Calculated properties

SiH(NMe2)3 adsorbed on bare bixbyite Y2O3(111) (molecular adsorption, coverage 0.52 nm⁻²) was studied in r2SCAN+rVV10 (remark: at best metastable, as a reacted form is lower in r2SCAN+rVV10), where its deformation energy of the surface equals 0.13 eV, its energy cost of distorting the adsorbate from its free geometry to its adsorbed geometry equals 0.45 eV, its ΔE<sub>int</sub> of the deformed adsorbate and slab equals -2.25 eV and its E<sub>ads</sub>,nl (nonlocal dispersion part of the adsorption energy) equals -0.69 eV. HfBr4 adsorbed on TiN(111), with a full layer of O in the places of the next N (coverage 1.08 per nm², intact) was studied in r2SCAN+rVV10 (remark: an idealized termination), where its deformation energy of the surface equals 0.00 eV, its energy cost of distorting the adsorbate from its free geometry to its adsorbed geometry equals 0.00 eV, its ΔE<sub>int</sub> of the deformed adsorbate and slab equals -0.53 eV, its E<sub>ads</sub>,nl (nonlocal dispersion part of the adsorption energy) equals -0.43 eV, its change in vibrational zero-point energy (ZPE) due to adsorption equals 0.01 eV and its maximum adsorbate vibrational wavenumber (harmonic approximation) equals 277 cm^-1.